1. bare Si(001)-2×1, band of the skeletal bend at C bonded to four Si (mixed with the motion of the slab's own bonds; symmetric Si-C stretch of C bonded to four Si; one mode per cell) at the reacting site after the step Si2H6(g) → Si2H5* + H* (at the two atoms of one dimer (bare Si and bare C)), supercell cross-section 2.4 nm²: PBEsol (remark: not checked against measurements; the product may have lower forms; rough, from few k-points) infrared intensity (per cell, summed over both in-plane directions) 390 km/mol
2. clean Si0.75Ge0.25(001)-2×1, band of the bend of SiH bonded to Ge and two Si (2 modes per cell) at the reacting site after the step GeH4(g) → GeH3* + H* (at the two atoms of one dimer (bare Si and bare Si)), supercell cross-section 2.4 nm²: rev-vdW-DF2 (remark: not checked against measurements; the product may have lower forms) infrared intensity (per cell, field normal to the surface) 0.3 km/mol
3. (101)-oriented alpha-cristobalite SiO2 with 4.9 Q3 Si-OH surface sites per nm², band of the bend of OH bonded to Si (the lower in wavenumber of 2 such; one mode per cell) at the reacting site after the step O-HfCl3* + NH3 → O-HfCl2(NH2)* + HCl (earlier: HfCl4 binds at O-H and loses Cl as HCl), supercell cross-section 1.6 nm²: PBEsol (remark: not checked against measurements; another conformer than in r2SCAN+rVV10; the product may have lower forms; rough, from few k-points) infrared intensity (per cell, summed over both in-plane directions) 7.1 km/mol
4. amorphous InGaZnO4 with 6.9 OH per nm², band of the O-H stretch of hydrogen-bonded OH bonded to two Zn (one mode per cell) at the reacting site after the step O-HfCl3* + H2O → O-HfCl2(OH)* + HCl (earlier: HfCl4 binds at O-H and loses Cl as HCl), 1.2 nm² cell: PBEsol (remark: not checked against measurements; one small patch, and a learned potential made the glass; other bonds also changed, which the equation doesn't show; the product may have lower forms; rough, from few k-points) infrared intensity (per cell, summed over both in-plane directions) 1200 km/mol
5. clean GaN(10-10) slab, band of the antisymmetric Ga-N stretch of NH bonded to three Ga (2 modes per cell) at the reacting site after the step H2O(g) → OH* + H* (at two bonded surface atoms (bare Ga and bare N)), supercell cross-section 1.3 nm²: rev-vdW-DF2 (remark: not checked against measurements; the product may have lower forms; less sure, as it couples to atoms that were held) infrared intensity (per cell, field normal to the surface) 0.5 km/mol
6. bare Cu(111), band of the C-H stretch of CH bonded to two C and Cu (4 modes per cell) at the reacting site after the step RuCp2 → Ru(C5H5)* + C5H5*, 0.9 nm² cell: r2SCAN+rVV10 (remark: not checked against measurements; the product may have lower forms) infrared intensity (per cell, field normal to the surface) 0.2 km/mol
7. bare Ir(111), band of the twist of CH2 bonded to C and Ir (mixed with the rock of CH3 bonded to C; one mode per cell) at the reacting site after the step ZnEt* → Zn* + Et* (earlier: ZnEt2 dissociates at its bond to Et), 1.0 nm² cell: rev-vdW-DF2 (remark: not checked against measurements; the product may have lower forms) infrared intensity (per cell, field normal to the surface) 0.1 km/mol
8. pristine Ru(0001) slab, band of the rock of CH3 bonded to Ru and Si (mixed with the rock of CH3 bonded to Si; the highest in wavenumber of 3 such; one mode per cell) at the reacting site before the step Cl* + SiMe3* → SiMe3Cl (earlier: SiMe3Cl dissociates at its bond to Cl), supercell cross-section 1.0 nm²: PBEsol (remark: not checked against measurements) infrared intensity (per cell, field normal to the surface) 37 km/mol
9. pristine Mo(110) slab, band of the skeletal bend at C bonded to two C, Mo and N (mixed with the symmetric Mo-N stretch of NH bonded to C and two Mo; the 3rd highest in wavenumber of 3 such; one mode per cell) at the reacting site after the step aniline → NHPh* + H* (aniline dissociates at a bond to H), supercell cross-section 1.1 nm²: PBEsol (remark: not checked against measurements; the product may have lower forms) infrared intensity (per cell, field normal to the surface) 0.5 km/mol
10. β-Si3N4(0001) with 6.0 NH2/nm² and 6.0 NH/nm², band of the Si-N stretch of NH2 bonded to Si (mixed with the motion of the slab's own bonds; 4 modes per cell) at the reacting site before the step N-H* + SiMe3(NMe2) → N-SiMe2(NMe2)* + CH4, supercell cross-section 1.5 nm²: PBEsol (remark: not checked against measurements; rough, from few k-points) infrared intensity (per cell, summed over both in-plane directions) 330 km/mol
11. amorphous HfO2 surface carrying 6.7 × 10¹⁴ OH/cm², band of the O-H stretch of weakly hydrogen-bonded OH bonded to two Hf (the lower in wavenumber of 2 such; one mode per cell) at the reacting site before the step O-H* + O-HfCl3* → (O)2HfCl2* + HCl (earlier: HfCl4 binds at O-H and loses Cl as HCl), supercell cross-section 1.2 nm²: PBEsol (remark: not checked against measurements; one small patch, and a learned potential made the glass) infrared intensity (per cell, field normal to the surface) 110 km/mol
12. ZrO2(001) (monoclinic, hydroxylated, 7.5 bridging OH/nm²), band of the O-H stretch of OH bonded to two Zr (one mode per cell) at the reacting site after the step O-H* + MoO2Cl2 → O-MoO2Cl* + HCl, supercell cross-section 1.1 nm²: PBEsol (remark: not checked against measurements; the product may have lower forms; rough, from few k-points) infrared intensity (per cell, summed over both in-plane directions) 8.5 km/mol
13. hydroxylated alpha-Al2O3 (0001) carrying 15.3 × 10¹⁴ bridging OH/cm², band of the O-H stretch of hydrogen-bonded OH bonded to two Al (the lower in wavenumber of 2 such; one mode per cell) at the reacting site after the step O-H* + SiPh(OMe)3 → O-SiPh(OMe)2* + MeOH, supercell cross-section 1.4 nm²: rev-vdW-DF2 (remark: not checked against measurements; the product may have lower forms) infrared intensity (per cell, field normal to the surface) 200 km/mol
14. dimerized Ge(100)-(2×1) slab with one Ge–OH and one Ge–H bond per dimer (all Ge–OH on the same side of the row), band of the Ge-O stretch of OH bonded to Ge (4 modes per cell) at the reacting site before the step O-H* + HfCl4 → O-HfCl3* + HCl, supercell cross-section 1.3 nm²: r2SCAN+rVV10 (remark: not checked against measurements) infrared intensity (per cell, field normal to the surface) 100 km/mol